With PBEsol, we obtain for a (110) film of MgZrNi2 (about 9 Å thick, with Zn for the outermost Mg) an average nearest-neighbor distance ⟨d_NN⟩ of 2.531 Å, a thickness between the outermost atoms of 6.488 Å and a minimum distance d_min from a substitution site to any atom in the rest of the slab of 2.561 Å.

Calculations on the CeRuSn (010) surface (C2/m) (film thickness 4.8 Å) with r2SCAN yield a surface energy σ of 1.15 J/m^2.

Calculations on GdYPd6In (P3m1) with PBEsol yield a formation energy of -0.71 eV per atom.

With r²SCAN+rVV10, we obtain for a sheet of ZrSSe (P2/m) (1 layer) a harmonic average of the effective mass of holes over crystal directions of 0.213 m_0.

Calculations on Ti6GaC (R-3) with PBEsol yield a lowest zone-center optical phonon frequency (negative if imaginary) of 103.5 1/cm.

Calculations on the Mn2ZnGa (110) surface (Fm-3m) (film thickness 8.3 Å) with HSE06 yield a density of states within about 0.2 eV of the Fermi energy of 0.346 states/eV per atom and a maximum local spin moment of 4.363 μ_B.

With vdW-DF, we obtain for a Ni dopant on a Co site in Rh7Co (Fm-3m) (substituted fraction x = 1/4) (remark: not the ground state) a density of states within about 0.4 eV of the Fermi energy of 1.425 states/eV per atom, a DOS spin polarization near E_F of -0.02 %, a total magnetic moment per cell of 11.52 μ_B and a maximum local spin moment of 1.875 μ_B.

With rev-vdW-DF2, we obtain for Ga6AlInSe4S4 (Cm) a V/N of 24.0 Å^3/atom.

Calculations on ZnCu4NiSe8 (R3m) with PET-OMat-S (machine-learned potential) yield a formation energy of -0.11 eV per atom.

With PBEsol, we obtain for Au substituting for Cd (site 1 of 3) in Cd3Zn5Se4Te4 (Cm) (1 in 9) (remark: doubtful) a total magnetic moment per cell of 0.461 μ_B and a maximum local spin moment of 0.062 μ_B.

Calculations on the Co6Cu (001) surface (C2/m) (film thickness 22.0 Å) with HSE06 yield a density of states within about 0.2 eV of the Fermi energy of 0.258 states/eV per atom, a DOS spin polarization near E_F of -20.94 % and a maximum local spin moment of 2.178 μ_B.

With PBEsol, we obtain for the Sc4InAl (11-20) surface (P-6m2) (film thickness 4.9 Å) a surface energy σ of 1.27 J/m^2.

Calculations on an Y dopant on a Ba site in BaAuSb (P63/mmc) (substituted fraction x = 1/8) with HSE06 yield a computed HOMO-LUMO gap of 0.000 eV.

Calculations on a neutral Te monovacancy (site 6 of 8) in BeCd2Zn5Te8 (R3m) (pure-element reservoirs, 48-atom supercell) with r²SCAN+rVV10 yield a formation enthalpy of 3.60 eV.

Calculations on the CaNi2In2 (010) surface (C2/m) (film thickness 6.0 Å) with HSE12s (remark: doubtful: it includes the strain energy of another functional's geometry) yield a surface energy σ of 0.97 J/m^2.

With PBEsol, we obtain for the V3N2 (0001) surface (R-3c) (film thickness 7.1 Å) a density of states within about 0.2 eV of the Fermi energy of 0.891 states/eV per atom.

With PBEsol, we obtain for Ni3CN (Cmcm) a formation energy of 0.33 eV per atom.

Calculations on a Cd dopant on a Ge site in MnGaGe (P4/nmm) (substituted fraction x = 1/8) with SOGGA11 yield a density of states within about 0.4 eV of the Fermi energy of 0.559 states/eV per atom, a DOS spin polarization near E_F of -35.41 %, a total magnetic moment per cell of 14.35 μ_B and a maximum local spin moment of 1.832 μ_B.

With r2SCAN, we obtain for a neutral Hf vacancy (site 2 of 2) in Hf2AsP (R3m) (52-atom cell) an average outward displacement of the defect's nearest neighbors of -0.003 Å and a largest displacement of a host atom of 0.097 Å.

With HSE06, we obtain for Mg2Cd4TeSe5 (P1) a harmonic average of the effective mass of holes over crystal directions of 0.361 m_0 and a formation energy referenced to the Cc phases of MgCd2Te3 and MgCd2Se3 of 11.56 meV/atom.

Calculations on the Ca4Zn3In (100) surface (I4/mmm) (film thickness 10.4 Å) with r2SCAN yield a surface energy σ of 0.72 J/m^2.

With HSE06, we obtain for the Ti2RuCoSi2 (100) surface (Pmn21) (film thickness 7.6 Å) (remark: doubtful: it includes the strain energy of another functional's geometry) a surface energy σ of 2.72 J/m^2.

Calculations on LaSbO4 (I41/a) with PBEsol yield a V/N of 14.1 Å^3/atom.

With r2SCAN, we obtain for the (010) surface plane of SnO (tin(II) oxide) (P212121) (film thickness 13.6 Å) an electron affinity χ of 3.62 eV. When SnO (P4/nmm) is measured, the electron affinity is 3.8 eV (printed film about 4 nm thick, UPS).